Simulation summary

Crystal & Space group & Case & Theory & Formation enthalpy [eV atom⁻¹] \\
\hline
NaGa2UBr8 & P2/m, No. 10 & - & r2SCAN+rVV10 & -1.15 \\
HfSe0.75S2.25 & P21/m, No. 11 & random-alloy phase & r2SCAN+rVV10 & -1.33 \\
RuSi0.233Sc0.767 & Pm-3m, No. 221 & random-alloy phase & r2SCAN & -0.62 \\
Lu2Ti1.3Sn0.7O7 & Fd-3m, No. 227 & random-alloy phase & r2SCAN & -3.31 \\